First-principles data

| Compound | Symmetry | Theory | Refractive index in r2SCAN | Birefringence in r2SCAN |
|---|---|---|---|---|
| Ga5Al5BiSb7As2 | P1, #1 | r2SCAN, on the structure from r2SCAN, of the electrons alone, at long wavelengths | 3.540 | 0.032 |
| Zr5Pt2Au3In3Sn2 | Imm2, #44 | r2SCAN, on the structure from HSEsol, of the electrons alone, at long wavelengths | 4.233 | 0.018 |
| In3Sn3RuSi2AsO8 | R3 | r2SCAN, on the structure from r2SCANh, of the electrons alone, at long wavelengths | 2.850 | 0.040 |
| ordered Ga0.5Al0.5Sb0.75As0.25 | P-4m2, #115 | r2SCAN, on the structure from r2SCANh, of the electrons alone, at long wavelengths | 3.450 | 0.019 |
| Ag3Sn3Ge2As6 | I-43m, #217 | r2SCAN, on the structure from HSEsol, of the electrons alone, at long wavelengths | 4.001 | 0.000 |
| AgGa2P5 | I-42m | r2SCAN, on the structure from HSE06+D3, of the electrons alone, at long wavelengths | 3.529 | 0.045 |
| ordered Bi2Zr0.75Ti1.25O7 | P1, #1 | r2SCAN, on the structure from HSE06, of the electrons alone, at long wavelengths | 2.366 | 0.049 |
| Rb4LiSn8TeBr3Cl16 | P1 | r2SCAN, on the structure from HSEsol, of the electrons alone, at long wavelengths | 1.986 | 0.368 |
| CsYSnS4 | P-1, #2 | r2SCAN, on the structure from HSEsol, of the electrons alone, at long wavelengths | 2.130 | 0.433 |
| Li2CaSnGeTe4 | Cm | r2SCAN, on the structure from r2SCANh, of the electrons alone, at long wavelengths | 3.373 | 0.793 |
| Li2CaSn2Te4 | R3m, #160 | r2SCAN, on the structure from r2SCANh, of the electrons alone, at long wavelengths | 3.487 | 0.736 |